When substitutional F on the O site in bromellite (beryllium monoxide) is calculated with r²SCAN with HSE06 band edges (remark: further charges may be stable), the trap level E_t − E_v (+/-) is 7.97 eV and the trap depth E_c − E_t (+/-) is 1.61 eV.
We ran HSE06 on a Ca monovacancy in monoclinic dicalcium hexaborate (space group P2₁/c, #14) (site 4e at 0.03 0.01 0.28) (remark: further charges may be stable) and found that its trap level E_t − E_v (2+/0) is 0.89 eV, its trap depth E_c − E_t (2+/0) is 6.63 eV, its trap level E_t − E_v (0/-) is 1.10 eV, its trap depth E_c − E_t (0/-) is 6.42 eV, its trap level E_t − E_v (-/2-) is 1.43 eV and its trap depth E_c − E_t (-/2-) is 6.09 eV.
We ran HSE06 on substitutional F on the O site in orthorhombic barium strontium oxide Ba₃SrO₄ (space group Cmmm, #65) (site 4i at 0 0.26 0) (remark: further charges may be stable) and found that its trap level E_t − E_v (+/0) is 3.40 eV and its trap depth E_c − E_t (+/0) is 0.00 eV.
We ran HSE06 on Si on Ga's site in Ag2GaAlSe4 (space group I-4) and found that its trap level E_t − E_v (+/0) is 1.86 eV and its trap depth E_c − E_t (+/0) is 0.02 eV.
When the H-Ta pair (Hᵢ–Ta_Hf) in orthorhombic hafnium(IV) oxide (space group Pca2₁, #29) is calculated with HSE06, the trap level E_t − E_v (2+/0) is 3.76 eV, the trap depth E_c − E_t (2+/0) is 2.33 eV, the trap level E_t − E_v (0/-) is 4.83 eV, the trap depth E_c − E_t (0/-) is 1.26 eV, the trap level E_t − E_v (-/2-) is 5.13 eV and the trap depth E_c − E_t (-/2-) is 0.95 eV.
We ran HSE06 on substitutional Ag on the Zn site in wurtzite zinc monoxide and found that its trap level E_t − E_v (+/0) is 0.28 eV, its trap depth E_c − E_t (+/0) is 2.25 eV, its trap level E_t − E_v (0/-) is 1.14 eV and its trap depth E_c − E_t (0/-) is 1.39 eV. As measured, ZnO (P63mc) has a defect level above the valence band of 0.2 eV (for Ag, acceptor, photoluminescence) and a defect level below the conduction band of 0.23 eV (for Ag, acceptor, on Zn site).
We ran HSE06 on substitutional N on the O site in orthorhombic Ca₂BiO₆As (space group Cmc2₁, #36) (site 4a at 0 0.18 0.76) and found that its trap level E_t − E_v (+/0) is 0.53 eV, its trap depth E_c − E_t (+/0) is 4.00 eV, its trap level E_t − E_v (0/-) is 1.51 eV and its trap depth E_c − E_t (0/-) is 3.02 eV.
When substitutional Tb on the Sn site in orthorhombic SnBeAsP (space group I2₁2₁2₁, #24) is calculated with r²SCAN with HSE06 band edges (remark: 4f levels left out), the trap level E_t − E_v (0/-) is 0.03 eV and the trap depth E_c − E_t (0/-) is 1.35 eV.